Calculated properties

the aqueous oxidation of the Si-H bond of Si(OSiH3)(SiH3)2-H (a cluster model of silicon's native oxide) by H2O2 with HCl, 3 further explicit waters, etchant at 1 mol/L, its parts already together, an alternative to the lowest path found, one-step oxidation; ωB97M-V/C-PCM//B3LYP-D4 (remark: this method missed its lab check; probably too high, as this functional overestimates saddles with a long O-O bond); activation free energy at 25 °C (largest rise from the reactants or any earlier minimum): 129.9 kJ mol⁻¹
HF₂⁻-mediated Si–O bond scission in the SiO₂ model cluster Si(OSiH₃)F₂-OSiH₃ in water, microsolvated by 2 extra waters, 1 mol/L etchant, associative route; PBE0-D3(BJ)/SMD//B3LYP-D4 (remark: this method missed its lab check); activation free energy at 25 °C (largest rise from the reactants or any earlier minimum): 40.1 kJ mol⁻¹; log10 of the pseudo-first-order Eyring rate constant per bond in s⁻¹ at 25 °C and 1 mol/L etchant: 5.8
aqueous cleavage of the Si-O bond of Si(GeH₃)₃-OH (a cluster model of SiGe) by OH⁻, microsolvated by 3 extra waters, 1 mol/L etchant, associative route; LC-ωPBE-D3(BJ)/SMD//B3LYP-D4 (remark: this method missed its lab check); activation free energy at 25 °C (largest rise from the reactants or any earlier minimum): 58.5 kJ mol⁻¹; log10 of the pseudo-first-order Eyring rate constant per bond in s⁻¹ at 25 °C and 1 mol/L etchant: 2.5
HF-mediated Ge-F bond rupture of Ge(OH)₃-F with H₃O⁺, in water, 3 additional explicit water molecules, 1 M preassociated etchant, alternative associative pathway, not the lowest path found; r²SCAN-D4/SMD//B3LYP-D4 (remark: this method missed its lab check); activation free energy at 25 °C (largest rise from the reactants or any earlier minimum): 34.9 kJ mol⁻¹
aqueous cleavage of the Si-As bond of SiH2(OH)-AsH2 (a cluster model of arsenic-doped silicon) by HF with H3O⁺, associative reaction path, 1 M etchant as a preformed complex, 3 added explicit waters; LC-ωPBE-D3(BJ)/SMD//B3LYP-D4 (remark: this method missed its lab check); activation free energy at 25 °C (largest rise from the reactants or any earlier minimum): 51.3 kJ mol⁻¹; log10(k_Eyring/s⁻¹) per bond at 25 °C with 1 mol/L pre-associated etchant: 3.8
wet chemical oxidation of the Si-Si bond of Si(OH)₃-Si(SiH₃)₃ (Si cluster model) with aqueous H₂O₂, alternative path (not the lowest found) via multi-step oxidation, 3 extra explicit waters, 1 M etchant; PBE0-D3(BJ)/SMD//B3LYP-D4 (remark: this method missed its lab check); activation free energy at 25 °C (largest rise from the reactants or any earlier minimum): 79.5 kJ mol⁻¹
the aqueous cleavage of the Si-O bond of SiF3-OSi(OH)3 (a cluster model of SiO2) by F⁻, 2 further explicit waters, etchant at 1 mol/L, associative path; DLPNO-CCSD(T)/CBS//B3LYP-D4 plus ωB97M-V/SMD solvation (remark: this method missed its lab check); activation free energy at 25 °C (largest rise from the reactants or any earlier minimum): 59.6 kJ mol⁻¹; log10 of the pseudo-first-order Eyring rate constant per bond in s⁻¹ at 25 °C and 1 mol/L etchant: 2.3
Nb–O bond cleavage in NbO(OH)₂-ONbO(OH)₂ (a cluster model of Nb₂O₅) by H₃PO₄ in aqueous solution, 3 added explicit waters, c(etchant) = 1 mol/L, via initial addition of the new group to the metal; ωB97M-V/C-PCM//B3LYP-D4 (remark: this method missed its lab check; the metal has fewer neighbors than in many solids, so may react far more easily than its film; the metal may hold too few waters; ωB97M-V's barriers on metals are below measured ones; forms with a further bridge, which can be much lower, were left out); activation free energy at 25 °C (largest rise from the reactants or any earlier minimum): 31.8 kJ mol⁻¹; log10 of the pseudo-first-order Eyring rate constant per bond in s⁻¹ at 25 °C and 1 mol/L etchant: 7.2
wet chemical oxidation of the Ge-Sn bond in GeSn (cluster model GeF₃-SnH₃) by HO₂⁻ in water, 3 further explicit waters, etchant at 1 mol/L, a second alternative to the lowest path found, multistep oxidation; PBE0-D3(BJ)/SMD//B3LYP-D4 (remark: this method missed its lab check; rough, as a constrained structure stands in for a saddle); activation free energy at 25 °C (largest rise from the reactants or any earlier minimum): 75.1 kJ mol⁻¹
wet chemical oxidation of the Ga-As bond in GaAs (cluster model Ga(OH)₂(H₂O)-AsH₂) by aqueous H₂O₂, 2 further explicit waters, etchant at 1 mol/L, a second alternative to the lowest path found, multistep oxidation; ωB97M-V/C-PCM//B3LYP-D4 (remark: this method missed its lab check; probably too high, as this functional overestimates saddles with a long O-O bond; the metal has fewer neighbors than in many solids, so may react far more easily than its film; the metal may hold too few waters; ωB97M-V's barriers on metals are below measured ones); activation free energy at 25 °C (largest rise from the reactants or any earlier minimum): 124.2 kJ mol⁻¹
Ge-H bond breaking of GeH₂(SiH₃)-H, modeling SiGe, through acid hydrolysis with H₃O⁺ in aqueous medium, 3 extra explicit H2O, [etchant] = 1 M, direct route, no adduct; r²SCAN-D4/SMD//B3LYP-D4 (remark: this method missed its lab check; ωB97M-V's barriers for Ge and SiGe are far above those from measured etch rates); activation free energy at 25 °C (largest rise from the reactants or any earlier minimum): 135.5 kJ mol⁻¹; log10 of the pseudo-first-order Eyring rate constant per bond in s⁻¹ at 25 °C and 1 mol/L etchant: -10.9
the aqueous oxidation of the Si-Si bond of SiH2(SiH3)-SiH3 (a cluster model of silicon) by H2O2, 6 further explicit waters, etchant at 1 mol/L, multistep oxidation; ωB97M-V/SMD//B3LYP-D4 (remark: this method missed its lab check); activation free energy at 25 °C (largest rise from the reactants or any earlier minimum): 123.3 kJ mol⁻¹; log10 of the pseudo-first-order Eyring rate constant per bond in s⁻¹ at 25 °C and 1 mol/L etchant: -8.8; log_10 of the per-bond second-order Eyring rate constant (M⁻¹ s⁻¹) at 25 °C in the dilute limit: -8.8
OH⁻-mediated In–O bond scission in the In₂O₃ model cluster InF₂(H₂O)-OIn(OH)₂(H₂O) in water, 3 extra explicit H2O, [etchant] = 1 M, hydrolysis pathway; ωB97M-V/C-PCM//B3LYP-D4 (remark: this method missed its lab check; the metal has fewer neighbors than in many solids, so may react far more easily than its film; the metal may hold too few waters; ωB97M-V's barriers on metals are below measured ones; forms with a further bridge, which can be much lower, were left out); activation free energy at 25 °C (largest rise from the reactants or any earlier minimum): 40.4 kJ mol⁻¹; log10 of the pseudo-first-order Eyring rate constant per bond in s⁻¹ at 25 °C and 1 mol/L etchant: 5.7
NH₃-assisted hydrolysis of the Si–Ge bond in the SiGe cluster model SiH(GeH₃)₂-GeH₃ in aqueous solution, explicit solvation by 3 further H2O, 1 mol dm⁻³ etchant, associative mechanism as an alternative to the lowest route found; ωB97M-V/C-PCM//B3LYP-D4 (remark: this method missed its lab check; rough, as a constrained structure stands in for a saddle; a structure keeps a stray imaginary mode; ωB97M-V's barriers for Ge and SiGe are far above those from measured etch rates); activation free energy at 25 °C (largest rise from the reactants or any earlier minimum): 97.5 kJ mol⁻¹
aqueous Ge-O scission with F⁻ as the etching species (Ge(OH)₃-OGe(OH)₃ cluster for GeO₂), 1 explicit waters beyond the reactants, c(etchant) = 1 mol/L, associative; PBE0-D3(BJ)/SMD//B3LYP-D4 (remark: this method missed its lab check; with so few waters the barrier may be far off); activation free energy at 25 °C (largest rise from the reactants or any earlier minimum): 54.2 kJ mol⁻¹; log10 of the pseudo-first-order Eyring rate constant per bond in s⁻¹ at 25 °C and 1 mol/L etchant: 3.3
HF₂⁻-mediated Ti–O bond scission in the TiO₂ model cluster Ti(OH)₃-OTi(OH)₃ in water, 4 added explicit waters, c(etchant) = 1 mol/L, via initial addition of the new group to the metal; PBE0-D3(BJ)/SMD//B3LYP-D4 (remark: this method missed its lab check; the metal has fewer neighbors than in many solids, so may react far more easily than its film; the metal may hold too few waters; ωB97M-V's barriers on metals are below measured ones; forms with a further bridge, which can be much lower, were left out); activation free energy at 25 °C (largest rise from the reactants or any earlier minimum): 48.4 kJ mol⁻¹; log10 of the pseudo-first-order Eyring rate constant per bond in s⁻¹ at 25 °C and 1 mol/L etchant: 4.3
reaction of the SiGe model cluster GeH₂(OH)-SiH₃ with OH⁻ and N(CH₃)₄⁺ in water that breaks the Ge–Si bond, associative reaction path, 1 M etchant as a preformed complex, 3 added explicit waters; r²SCAN-D4/SMD//B3LYP-D4 (remark: this method missed its lab check; ωB97M-V's barriers for Ge and SiGe are far above those from measured etch rates); activation free energy at 25 °C (largest rise from the reactants or any earlier minimum): 91.2 kJ mol⁻¹; log10(k_Eyring/s⁻¹) per bond at 25 °C with 1 mol/L pre-associated etchant: -3.2
acid hydrolysis of the Si–O bond in the SiO₂ cluster model SiF₃-OSi(OH)₃ by aqueous H₃O⁺, microsolvated by 6 extra waters, 1 mol/L etchant, associative route; LC-ωPBE-D3(BJ)/SMD//B3LYP-D4 (remark: this method missed its lab check; probably too high, as the hydronium must stay beside the bond); activation free energy at 25 °C (largest rise from the reactants or any earlier minimum): 46.6 kJ mol⁻¹; log10 of the pseudo-first-order Eyring rate constant per bond in s⁻¹ at 25 °C and 1 mol/L etchant: 4.6
the aqueous oxidation of the Ge-Si bond of Ge(GeH3)(SiH3)(OH)-SiH3 (a cluster model of SiGe) by HO2⁻, 3 further explicit waters, etchant at 1 mol/L, an alternative to the lowest path found, multistep oxidation; LC-ωPBE-D3(BJ)/SMD//B3LYP-D4 (remark: this method missed its lab check; ωB97M-V's barriers for Ge and SiGe are far above those from measured etch rates); activation free energy at 25 °C (largest rise from the reactants or any earlier minimum): 63.9 kJ mol⁻¹
the aqueous cleavage of the Si-N bond of Si(NH2)F2-N(SiH3)2 (a cluster model of silicon nitride) by HF with H3PO4, 3 further explicit waters, etchant at 1 mol/L, its parts already together, associative path; r²SCAN-D4/SMD//B3LYP-D4 (remark: this method missed its lab check; another of the molecules may react from a side branch more easily; rough, as its top isn't a saddle; ωB97M-V's Si-N barriers are far below those from measured etch rates); activation free energy at 25 °C (largest rise from the reactants or any earlier minimum): 27.2 kJ mol⁻¹; log10(k_Eyring/s⁻¹) per bond at 25 °C with 1 mol/L pre-associated etchant: 8.0
aqueous-phase Si–N bond scission in the SiCN cluster model Si(CH₃)₃-NHSiH₃ by HO₂⁻ without O–O cleavage in the anion, explicit solvation by 3 further H2O, 1 mol dm⁻³ etchant, associative mechanism as an alternative to the lowest route found; LC-ωPBE-D3(BJ)/SMD//B3LYP-D4 (remark: this method missed its lab check; ωB97M-V's Si-N barriers are far below those from measured etch rates); activation free energy at 25 °C (largest rise from the reactants or any earlier minimum): 97.4 kJ mol⁻¹
the aqueous cleavage of the Si-C bond of SiF3-CH2Si(OH)3 (a cluster model of SiC or SiCO) by F⁻, 3 further explicit waters, etchant at 1 mol/L, associative path; LC-ωPBE-D3(BJ)/SMD//B3LYP-D4 (remark: this method missed its lab check); overall free-energy barrier ΔG‡ (25 °C, largest climb from the reactants or any earlier minimum, even an off-pathway one): 118.9 kJ mol⁻¹; log10 of the pseudo-first-order Eyring rate constant per bond in s⁻¹ at 25 °C and 1 mol/L etchant: -8.0
Si-N cleavage reaction in the SiN_x wet etch by aqueous HF (model cluster Si(OH)₃-NHSiH₃), 1 explicit waters beyond the reactants, c(etchant) = 1 mol/L, associative; ωB97M-V/C-PCM//B3LYP-D4 (remark: this method missed its lab check; ωB97M-V's Si-N barriers are far below those from measured etch rates); activation free energy at 25 °C (largest rise from the reactants or any earlier minimum): 65.5 kJ mol⁻¹; log10 of the pseudo-first-order Eyring rate constant per bond in s⁻¹ at 25 °C and 1 mol/L etchant: 1.3
oxidation of the Si-Si bond of cluster-model SiGe, SiF₃-Si(SiH₃)₂GeH₃, by the HO₂⁻ ion in water, multistep oxidation in 1 M etchant with 3 extra explicit solvent waters; PBE0-D3(BJ)/SMD//B3LYP-D4 (remark: this method missed its lab check); activation free energy at 25 °C (largest rise from the reactants or any earlier minimum): 30.5 kJ mol⁻¹; log10 of the pseudo-first-order Eyring rate constant per bond in s⁻¹ at 25 °C and 1 mol/L etchant: 7.5